Computed values

Compound & Symmetry & System & Functional & Work function [eV] \\
\hline
Hf₃RhCo₂Al₃ (10-10) & No. 189 & 5.9 Å slab & HSE06 & 3.56 \\